K2BiSbS2Te2 (Pm) (m/n superlattice, m = 3, n = 3) was studied in PBEsol (remark: doubtful), where its hole mass (harmonic mean over directions) equals 1.113 m_e. Within HSE06, AlSiP (P3m1) is found to have a hole mass (harmonic mean over directions) of 0.297 m_e. Within LMBJ, Be8CoIrAl2 (P-4m2) (1 + 1 superlattice) (remark: doubtful) is found to have a hole mass (harmonic mean over directions) of 0.294 m_e. Within HSE06, ordered K0.5Na0.5CuTe0.5Se0.5 (P-3m1) (m/n superlattice, m = 2, n = 2) is found to have a hole mass (harmonic mean over directions) of 0.255 m_e. Within r2SCAN, AgGa2S3Br (Cm) (remark: doubtful) is found to have a hole mass (harmonic mean over directions) of 1.157 m_e. Within PBEsol, K2ZrTiO6 (Cm) (1 + 1 superlattice) (remark: doubtful) is found to have a hole mass (harmonic mean over directions) of 4.170 m_e. Within PBEsol, Ba2ZnHgO4 (P21/m) (2 + 2 superlattice) (remark: doubtful) is found to have a hole mass (harmonic mean over directions) of 1.425 m_e. Within r2SCAN, ordered MgSe0.5S0.5 (Pca2_1) (m/n superlattice, m = 2, n = 2) (remark: doubtful) is found to have a hole mass (harmonic mean over directions) of 0.765 m_e.